{"formula": "CoNiGeSi", "sg": "Pmc21", "case": "(010) surface, 5.8 Å film", "xc": "vdW-DF2", "density of states within about 0.2 eV of the Fermi level [states/eV per atom]": 0.512}
{"formula": "SnGe", "sg": "F-43m", "xc": "DFT (PBEsol)", "bulk modulus [GPa]": 53}